Computed values

[DFT-r2SCAN] amorphous Ga-Zn oxide (Ga:Zn = 5:1), O vacancy holding one H (charge 0; as H on metal; the missing O was bonded to 3 Ga; nearest metals Ga at 1.7 Å, Ga at 2.2 Å, Ga at 2.3 Å, Zn at 3.2 Å and Ga at 3.5 Å) (remark: not checked against measurements; a learned potential made the glass; this form is never the stable one in HSE06): standard deviation σ of the entire In, Ga and H hyperfine pattern in ESR = 114.4 mT, standard deviation σ of the entire In, Ga and H hyperfine pattern in ESR after removing the nucleus with the largest contribution = 34.7 mT, spin-density participation ratio normalised to a cell of about 170 atoms = 0.037